MgTiB4 (P6/mmm, No. 191)
functional: r2SCAN
lowest principal value of ρe-ph at 300 K from the r2SCAN functional: 6.25 uOhm cm
r2SCAN electrical resistivity anisotropy ratio (max/min): 1.15
r2SCAN electron-phonon resistivity at 77 K in the Ziman approximation: 0.16 uOhm cm
phonon-limited (1/ρ)(dρ/dT) at T = 300 K: 0.59 % per K
r2SCAN Drude scattering time τ at 300 K: 35.6 fs
ħω_p (r²SCAN): 4.48 eV

KY2PS2 (P-3m1)
functional: G0W0 from r2SCAN
minimum direct gap from r²SCAN-based G₀W₀: 2.81 eV
difference between the direct and fundamental band gaps (G0W0 from r2SCAN): 0.87 eV

CuAlSi2As4 (I-4, No. 82)
functional: a calculation of effective masses (r2SCAN on HSE06's structure, without spin-orbit coupling)
minimum eigenvalue of the hole effective-mass tensor: 0.39 m0
hole effective mass in the heaviest direction: 0.44 m0
VB1–VB2 splitting at the VBM: 0.07 eV
minimum interband spacing to the next-higher band over near-edge electron states: 0.10 eV
smallest separation ΔE_min to the next band for near-edge hole states: 0.02 eV
average effective mass of the heavier carrier (r2SCAN): 0.42 m0

cobalt digermanide (CoGe2) (Cmce, No. 64)
functional: r2SCAN
magnetic moment per atom: 0.0 μB/atom

Li2Zr5Se8 (C2/m, No. 12)
functional: r2SCAN
volume: 21 Å3/atom

Li3AuO (Pm-3m, No. 221)
functional: r2SCAN
pure quadrupole resonance frequency of ⁷Li: 0.246 MHz
quadrupole coupling constant CQ of ⁷Li: 0.491 MHz

KNaTeS2 (Cmc21, No. 36)
functional: r2SCAN
volume: 27 Å3/atom

ZnBeCl4 (I-4, No. 82)
functional: r2SCAN
max. thickness-shear k²: 2.3 %
maximum effective transverse piezoelectric coefficient e31,f: 0.16 C m⁻²
max. harvester FoM e31,f²/ε: 0.5 GPa

LiNiSb (P4/nmm, No. 129)
functional: r2SCAN
volume: 17 Å3/atom

TbZrSb (I4/mmm, No. 139)
functional: r2SCAN
volume: 25 Å3/atom

Pt3CuAs8 (R-3, No. 148)
functional: r2SCAN, for the best-conducting or the mean polarisation
lowest plasmon resonance energy (max-conductivity or avg. polarization): 20.70 eV

antifluorite potassium hexachloroplatinate (Fm-3m, No. 225)
functional: r2SCAN+rVV10
magnetic moment per atom: 0.0 μB/atom

Li2AgSn2 (I41/amd, No. 141), wavelength: 633, thickness: 10
functional: PBEsol
b*: -14
CIE 1976 a,b chroma: 14
solar absorption efficiency of a flat surface: 44 %
visible light transmittance of a film 10 nm thick: 35 %
width of the spectral range with hyperbolic behavior: 0.00 eV
reflectance difference between polarizations at 633 nm: 6 points

Y2NiAs2 (P63/mmc, No. 194)
functional: r2SCAN+rVV10
magnetic moment per atom: 0.0 μB/atom

BaAg2Bi2 (P4/nmm, No. 129)
functional: r2SCAN
signed spin polarisation of the current (majority +, minority −): 0.0 %
lowest Drude plasma frequency in any crystal direction: 1.56 eV
maximum plasma frequency over all directions: 4.70 eV
resistivity–mean free path product: 25.6 10⁻¹⁶ Ω m²
best-axis ρλ product: 18.4 10⁻¹⁶ Ω m²
ρ × λ (worst-case axis): 118.4 10⁻¹⁶ Ω m²

Pt3Ga7 (Im-3m, No. 229)
functional: PBEsol
full-QHA αV/3 at 300 K (PBEsol): 11.5 10⁻⁶/K
fraction of the positive thermal expansion canceled by negative-Grüneisen modes at 300 K (PBEsol): 4 %

LiTi3Al4 (P4/mmm, No. 123)
functional: PBEsol
E_form: -0.3 eV atom⁻¹

BiAlBr6 (P-1, No. 2)
functional: HSE06
computed min. direct gap: 3.64 eV

hexagonal gallium(II) sulfide
functional: r2SCAN+rVV10
ρ_calc: 3.91 g/cm^3
energy above the convex hull of competing phases: -92 meV atom⁻¹
cohesive energy per atom: 3.83 eV atom⁻¹
experiment: density 3.86 g/cm³ (hexagonal (lamellar))

Tl2(OH)Cl (P21/m)
functional: DD-r2SCANH with spin-orbit coupling
computed bandgap: 3.4 eV

cesium calcium iodide (CsCaI3) (Pm-3m, No. 221)
functional: r2SCAN
computed bandgap: 4.2 eV

TaMoRu4B4 (P1, No. 1)
functional: PBE
magnetic moment per atom: 0.0 μB/atom

Mg2CdMoO6 (R3, No. 146), gap: HSE06, wavelength: 589, thickness: 500
functional: r2SCAN with independent particles and HSE06's gap, at long wavelengths
static refractive index in the independent-particle approximation: 2.24
zero-frequency birefringence at the independent-particle level: 0.022

CsSnBr2Cl (P4/mmm)
functional: r2SCAN+rVV10
E_form: -1.5 eV atom⁻¹